First-principles data

According to HSE06 with spin–orbit coupling, holes in Ag3GeF7 [Cm] (remark: The holes are so heavy that they may hop rather than move in bands, which the calculation assumes) has a highest power factor over relaxation time (300 K) of 13 ×10¹⁰ W/(m K² s), a highest power factor over relaxation time (600 K) of 15 ×10¹⁰ W/(m K² s) and a highest power factor over relaxation time (900 K) of 14 ×10¹⁰ W/(m K² s).

At the r²SCAN level, schafarzikite-type ZnSb2O4 shows a thermal expansion at 300 K (a) of 14.2 ppm/K, a thermal expansion at 300 K (b) of 14.2 ppm/K and a thermal expansion at 300 K (c) of 1.1 ppm/K.

At the r²SCAN level, 1T-Nb2CS2 [P-3m1] shows a phonon energy below which half of the resistivity at 77 K lies of 14 meV.

At the HSE06 with spin–orbit coupling level, electrons in the conduction band of orthorhombic CaTeO4 [Pbcn] shows a Seebeck coefficient at 600 K (doping 1e+18 per cm³) of -510 μV/K, a Seebeck coefficient at 600 K (doping 1e+19 per cm³) of -314 μV/K, a Seebeck coefficient at 600 K (doping 1e+20 per cm³) of -138 μV/K and a Seebeck coefficient at 600 K (doping 1e+21 per cm³) of -36 μV/K.

At the r²SCAN level, monoclinic KSH [P21/m] shows a highest phonon frequency of 2653 cm-1, a mean phonon frequency of 450 cm-1, a Debye temperature of the mean phonon frequency of 864 K, a widest phonon gap of 2213 cm-1, a zero point energy of 83.7 meV/atom and an isochoric specific heat at 298 K of 0.851 J/(g K).

At the r²SCAN level, tetragonal LiGeBO4 [I-4] (for T = 600 K) shows a lattice thermal conductivity of 9.2 W/(m K), an isotopically pure lattice thermal conductivity of 9.4 W/(m K), a lattice thermal conductivity in 100 nm grains of 6.4 W/(m K), a lattice thermal diffusivity of 2.6 mm²/s, an isochoric heat capacity of 3.55 MJ/(m³ K) and a heat capacity weighted anharmonic linewidth percent of frequency of 2.1.

According to HSE06 with spin–orbit coupling, p-type carriers in orthorhombic Ba2Ge5N8 [Pmn21] has a Seebeck coefficient at 600 K (doping 1e+18 per cm³) of 735 μV/K, a Seebeck coefficient at 600 K (doping 1e+19 per cm³) of 537 μV/K, a Seebeck coefficient at 600 K (doping 1e+20 per cm³) of 338 μV/K and a Seebeck coefficient at 600 K (doping 1e+21 per cm³) of 136 μV/K.

At the r2SCAN+U and HSE06 level, tetragonal magnesium iron chromium oxide (MgFe3Cr8O16) [P-4m2] shows a largest shear thickness coupling k2 of 0.1 %, a largest clamped film e31f of 0.14 C/m² and a largest harvesting figure of 0.17 GPa.